Crystal & Symmetry & Method & Result \\
\hline
YRuIrSi$_2$ & I-4m2 & r2SCAN & interband ε2 (0.5 eV) 11; interband ε2 (0.75 eV) 24; interband ε2 (1 eV) 26; interband ε2 (1.25 eV) 13; interband ε2 (1.5 eV) 9.4; interband ε2 (2 eV) 15 \\
NiRu2Pt2 & I4/mmm & r2SCAN & unscreened plasma energy of free electrons 6.57 eV; least unscreened plasma energy over polarisations 4.96 eV; plasmonic quality −ε1/ε2 at 633 nm 0.62; sunlight absorbed by an opaque piece 23 %; daylight through a 10 nm film 10 %; width of hyperbolic range 0.00 eV \\
Ba2CuZn & P63/mmc & r2SCAN+rVV10 & mean Bader charge (Ba) 0.74 e; mean Bader charge (Cu) -0.82 e; mean Bader charge (Zn) -0.66 e \\
FeCo$_6$ & I4/mmm & r2SCAN & mean Bader basin volume (Fe) 10.7 Å³; mean Bader basin volume (Co) 11.2 Å³ \\
Ca$_2$Ir$_3$CuSn$_4$ & P-4m2 & r2SCAN & states at Fermi level with spin-orbit coupling 0.54 per eV per atom \\
EuV$_2$O$_6$(IO$_3$) & Pbcm & r2SCAN & mean Bader basin volume (Eu) 14.8 Å³; mean Bader basin volume (V) 7.2 Å³; mean Bader basin volume (I) 14.8 Å³; mean Bader basin volume (O) 15.1 Å³ \\
Rh$_2$GeSb & P2$_1$/m & r2SCAN & states at Fermi level with spin-orbit coupling 0.17 per eV per atom \\
Pd$_{12}$Cu$_6$Bi & R-3 & r2SCAN & electrons per atom (filled shells, Bi 6p) 3.0; band centre from the Fermi level (filled shells, Bi 6p) -4.68 eV \\
Bi$_3$O$_5$ & C2/m & r2SCAN & states at the Fermi level 0.094 per eV per atom \\
Y3P2Se & P-3m1 & r2SCAN & reflectance (450 nm) 28 %; reflectance (550 nm) 25 %; reflectance (633 nm) 18 %; reflectance (650 nm) 16 % \\
Ca$_2$Ni$_3$PdP$_4$ & P-4m2 & r2SCAN & interband ε2 (3 eV) 7.0; interband ε2 (5 eV) 7.6 \\
Ba$_2$MnMoO$_6$ & R-3m & r2SCAN+U & nearest neighbours (Mo–O) 1.92 Å; nearest neighbours (Mn–O) 2.04 Å; nearest neighbours (Ba–O) 2.83 Å \\
Ti$_3$Ge & I-4 & r2SCAN & energy of formation -0.49 eV/atom \\
La$_{11}$Mn$_3$C$_{18}$ & R-3 & r2SCAN & energy of formation -0.38 eV/atom \\
C$_{12}$H$_{17}$N$_3$O$_3$ & P-1 & r2SCAN+rVV10 & volume 8.4 Å³/atom \\
KCdICl$_2$ & Cmcm & r2SCAN+rVV10 & volume 30.6 Å³/atom \\
VMnRh4Ga2 & P4/mmm & r2SCAN & field gradient Vzz (V) -5.52 ×10²¹ V/m²; field gradient's asymmetry (V) 0.00; quadrupole coupling size (V) 6.94 MHz; highest NQR line (V) 1.49 MHz; field gradient Vzz (Mn) -0.11 ×10²¹ V/m²; field gradient's asymmetry (Mn) 0.00 \\
Na6Zn(SO4)4·2H2O & P-1 & r2SCAN & mean Bader charge (Na) 0.91 e; mean Bader charge (Zn) 1.45 e; mean Bader charge (H) 0.64 e; mean Bader charge (S) 4.06 e; mean Bader charge (O) -1.43 e \\
La2CoAuC & P4/mmm & r2SCAN & mean Bader charge (La) 1.54 e; mean Bader charge (Co) -0.12 e; mean Bader charge (Au) -1.40 e; mean Bader charge (C) -1.56 e \\
MgFeGe & P4/nmm & r2SCAN & energy of formation -0.17 eV/atom \\
Nb$_2$Co$_3$Ir & P6$_3$/mmc & r2SCAN & quadrupole coupling size (Co) 22.1 MHz; highest NQR line (Co) 4.72 MHz \\
Na$_3$V(CO$_3$)(PO$_4$) & P2$_1$/m & r2SCAN+U shifted to the HSE06 gap & refractive index at long wavelengths 1.60; electronic permittivity 2.55; refractive index at 589 nm 1.61; birefringence at long wavelengths 0.083; birefringence at 589 nm 0.089; Abbe number 54 \\
Rb$_2$AgMoBr$_6$ & R-3m & r2SCAN+U+rVV10 & electrons per atom (filled shells, Rb 4p) 6.0; band centre from the valence band top (filled shells, Rb 4p) -10.02 eV; electrons per atom (filled shells, Ag 4d) 9.9; band centre from the valence band top (filled shells, Ag 4d) -2.27 eV; electrons per atom (filled shells, Mo 4d) 4.6; band centre from the valence band top (filled shells, Mo 4d) -2.72 eV \\
ZrTiSi$_4$ & Amm2 & r2SCAN & energy of formation -0.59 eV/atom \\